Calculations on the conversion of adsorbed Ir(acac)(CO)<sub>2</sub> into Ir(CH<sub>3</sub>C(O)CC(CH<sub>3</sub>)O)(CO)<sub>2</sub>* and H* on Ir(111) pre-covered with 5.6 NH species nm⁻² (1.61 nm² cell, acac: acetylacetonate) with harmonic transition-state theory on RPBE//rev-vdW-DF2 (remark: the layer has a lower arrangement that the search missed; the barrier may be far too high, as the path may not begin at the reactant's lowest pose; the layer rearranges into a higher form than its reference, and a lower one may exist; the search may have missed a lower arrangement of the layer; may be too fast, as any rise to the separated fragments isn't counted) yield a base-10 logarithm of the forward reaction rate constant in s⁻¹ at 200 °C of -5.8, a base-10 logarithm of the forward reaction rate constant in s⁻¹ at 300 °C of -2.6, a base-10 logarithm of the forward reaction rate constant in s⁻¹ at 400 °C of -0.3 and a decadic logarithm of the reactive sticking coefficient at 300 °C in the absence of blocking by the layer of -21.6. With harmonic transition-state theory on rev-vdW-DF2, we obtain for the decomposition of HCOOH* to CHOH* + O* over Rh(111) in the presence of coadsorbed cyclopentadienyl (Cp) at 1.9 nm⁻² (1.57 nm² surface supercell) (remark: this method missed its lab check on clean surfaces' barriers; an adsorbed state may be short-lived) a base-10 logarithm of the forward reaction rate constant in s⁻¹ at 200 °C of 2.8, a base-10 logarithm of the forward reaction rate constant in s⁻¹ at 300 °C of 4.4 and a base-10 logarithm of the forward reaction rate constant in s⁻¹ at 400 °C of 5.5. With harmonic transition-state theory on rev-vdW-DF2, we obtain for RuCl4* + H* → RuCl3* + HCl* on Al-terminated RuAl(100) with a H precoverage of 16.7 per nm² (1.07 nm² cell) (remark: this method missed its lab check on clean surfaces' barriers; the layer rearranges into a higher form than its reference, and a lower one may exist; it may split as it lands; the barrier may be too high, as the path starts above the reactants' lowest state; only an estimate, as no saddle converged; may be too fast, as any rise to the separated fragments isn't counted; further bonds break past the saddle) a log10(k<sub>f</sub>/s⁻¹) at 200 °C, per site at unit coverages of -30.3, a log10(k<sub>f</sub>/s⁻¹) at 300 °C, per site at unit coverages of -22.8 and a log10(k<sub>f</sub>/s⁻¹) at 400 °C, per site at unit coverages of -17.4. With harmonic transition-state theory on RPBE//rev-vdW-DF2, we obtain for Al(CH<sub>2</sub>CHCH<sub>2</sub>)(C<sub>2</sub>H<sub>5</sub>)* dissociation to Al(CH<sub>2</sub>CHCH<sub>2</sub>)* + C<sub>2</sub>H<sub>5</sub>* on NiAl(100)-Al (remark: the barrier may be far too high, as the path may not begin at the reactant's lowest pose) a base-10 logarithm of the forward reaction rate constant in s⁻¹ at 200 °C of -1.1, a base-10 logarithm of the forward reaction rate constant in s⁻¹ at 300 °C of 1.2, a base-10 logarithm of the forward reaction rate constant in s⁻¹ at 400 °C of 2.8 and a log₁₀(k_−1/s⁻¹), reverse step, per site with θ = 1 for each reacting adsorbate, T = 300 °C of 1.8. With harmonic transition-state theory on r²SCAN+rVV10//rev-vdW-DF2, we obtain for the elementary step H<sub>2</sub>O* ⟶ OH* + H* on a Ru(10-15) surface precovered with 2,4-dimethylpentadienyl (C7H11) at 1.2 nm⁻² (1.69 nm² cell, dmpd: 2,4-dimethylpentadienyl) (remark: the same calculation in rev-vdW-DF2 missed its lab check on clean surfaces' barriers) a base-10 logarithm of the forward reaction rate constant in s⁻¹ at 200 °C of 7.9, a base-10 logarithm of the forward reaction rate constant in s⁻¹ at 300 °C of 8.7, a base-10 logarithm of the forward reaction rate constant in s⁻¹ at 400 °C of 9.3 and a log₁₀(k_−1/s⁻¹), reverse step, per site with θ = 1 for each reacting adsorbate, T = 300 °C of 1.1. With harmonic transition-state theory on rev-vdW-DF2, we obtain for the reaction Ti(CH3)2Cp2* → Ti(CH3)2(Cp)* + (Cp)* on Si-terminated C49-TiSi2(021) (axes a < c < b) (remark: this method missed its lab check on barriers; the path may rise further; the barrier may be far too high, as the path may not begin at the reactant's lowest pose; only an estimate, as no saddle converged) a base-10 logarithm of the forward reaction rate constant in s⁻¹ at 200 °C of -1.0, a base-10 logarithm of the forward reaction rate constant in s⁻¹ at 300 °C of 1.6, a base-10 logarithm of the forward reaction rate constant in s⁻¹ at 400 °C of 3.5, a log₁₀(k_−1/s⁻¹), reverse step, per site with θ = 1 for each reacting adsorbate, T = 300 °C of 0.3 and a log₁₀ of the surface reaction probability per collision from the gas phase at 300 °C of -6.1. With harmonic transition-state theory on RPBE//rev-vdW-DF2, we obtain for the reaction iPr-amd* → CH3CH(CH3)NC(CH2)NCH(CH3)CH3* + H* on Co/Si-terminated CoSi2(110) (iPr-amd: N,N'-diisopropylacetamidinate) a base-10 logarithm of the forward reaction rate constant in s⁻¹ at 200 °C of -1.8, a base-10 logarithm of the forward reaction rate constant in s⁻¹ at 300 °C of 0.7, a base-10 logarithm of the forward reaction rate constant in s⁻¹ at 400 °C of 2.4 and a log₁₀(k_−1/s⁻¹), reverse step, per site with θ = 1 for each reacting adsorbate, T = 300 °C of 8.1. With harmonic transition-state theory on RPBE//rev-vdW-DF2, we obtain for the reaction MoCp(CO)2(NO)* + O* → Mo(cyclo[CCHCHCHCH])(CO)2(NO)* + OH* on Mo(110) precovered with 11.4 O per nm² (1.75 nm² surface supercell) (remark: the layer rearranges into a higher form than its reference, and a lower one may exist; the layer rearranges into a lower form than its reference; the layer has a lower arrangement that the search missed; may be too fast, as any rise to the separated fragments isn't counted) a log10(k<sub>f</sub>/s⁻¹) at 200 °C, per site at unit coverages of -9.4, a log10(k<sub>f</sub>/s⁻¹) at 300 °C, per site at unit coverages of -5.5 and a log10(k<sub>f</sub>/s⁻¹) at 400 °C, per site at unit coverages of -2.7. Calculations on the reaction Hf(N(CH3)2)3(NH)* → Hf(N(CH3)2)3N* + H* on Hf/N-terminated HfN(100) with harmonic transition-state theory on RPBE//rev-vdW-DF2 yield a base-10 logarithm of the forward reaction rate constant in s⁻¹ at 200 °C of -3.6, a base-10 logarithm of the forward reaction rate constant in s⁻¹ at 300 °C of -0.8, a base-10 logarithm of the forward reaction rate constant in s⁻¹ at 400 °C of 1.2 and a log₁₀(k_−1/s⁻¹), reverse step, per site with θ = 1 for each reacting adsorbate, T = 300 °C of -1.2.